Compound, Symmetry, Case, Method, Remark, Result
C2SiTi, Cm, (001)-plane biaxial strain: +1.2%, r²SCAN, -, direction-averaged hole mass m_h (harmonic mean) 0.922 m_e
CdHgPCl, Pmm2, +2.4% biaxial strain in the (010) plane, GGA-PBE, doubtful, direction-averaged hole mass m_h (harmonic mean) 0.509 m_e
GeSi3, Cm, "uniaxially strained by +1% along [100], zero transverse strain", GGA-PBEsol, -, direction-averaged hole mass m_h (harmonic mean) 0.179 m_e; strain-induced change in total energy 1.097 meV per atom; axial stress under uniaxial loading (tensile positive) 1.700 GPa
InO7ScSi2, C2, -, GGA-PBEsol, -, direction-averaged hole mass m_h (harmonic mean) 2.232 m_e